Simulation summary

When C on O's site in monoclinic ZrO2 in P21/c (charge +1, spin 1/2, on the O site with 3 Zr at a mean 2.09 Å, about C1 symmetry, nucleus: Zr with 6 O at 2.05 to 2.30 Å and 1 C at 2.50 Å, 2.5 Å from the atom with the most spin) is calculated with r2SCAN on HSE06 geometries (remark: this charge is never the stable one), the quadrupole coupling eQVzz/h of ⁹¹Zr is -31.8 MHz and the net spin on the atom (in its Voronoi cell) is 0.094 electrons.